crystal & symmetry & system & theory & remark & highest optical phonon frequency at Γ [cm-1] \\
\hline
lithium orthoniobate & I4/mmm, #139 & at 9 GPa & PBEsol & without LO-TO splitting & 707 \\
LuWN3 & R3c, #161 & - & SevenNet-0 (machine-learned potential) & without LO-TO splitting & 695 \\
In3GaSe2S2 & R3m & at 4.5 GPa & HSE06+D3(BJ) & without LO-TO splitting & 324 \\
Mg5STe4 & I-4, #82 & - & HSE06 & without LO-TO splitting & 305 \\
La6AsP3Se2 & C2, #5 & (100) in-plane biaxial strain of +1.6% & PBEsol & without LO-TO splitting & 251 \\
KYO2 & P63/mmc & - & PBEsol & without LO-TO splitting & 507 \\
Sr5MgO6 & C2/m & - & rigid-ion Morse (force field) & without LO-TO splitting & 505 \\
Ga3AlN3As & Pm, #6 & - & r2SCAN & without LO-TO splitting & 632 \\